- fluorinated α-Al2O3(1-102), with 8.2 terminal F and 8.2 bridging F per nm², recoil ejection of AlF from the surface, kick along the outward normal to the group AlF as a whole with ligands that it shared with its neighbours, which has 5 Al-O and 2 F-Al bonds to the surface and whose Al lies 3.19 Å below the highest atom, 1.22 nm² cell at 0 K, one trajectory after a recoil of 21.16 eV: r²SCAN molecular dynamics magnetic moment within the AlF's atomic spheres (at 5.82 fs) 0.00 μB, magnetic moment within the AlF's atomic spheres (at 12.35 fs) 0.00 μB, magnetic moment within the AlF's atomic spheres (at 20 fs) 0.00 μB, magnetic moment within the AlF's atomic spheres (at 28.07 fs) 0.00 μB, magnetic moment within the AlF's atomic spheres (at 37.5 fs) 0.00 μB, magnetic moment within the AlF's atomic spheres (at 47.71 fs) 0.00 μB